First-principles data

Formula & Symmetry & Theory & Volume [Å³/atom] \\
\hline
trigonal Sr3Mn4O12 & No. 164 & r2SCAN+U & 12.3 \\
monoclinic MnTa2Se6 & No. 12 & r2SCAN+rVV10 & 21.9 \\
trigonal Sr3LaAl8 & No. 156 & r²SCAN & 23.3 \\
Pd3Ge & I4/mcm & r²SCAN & 14.9 \\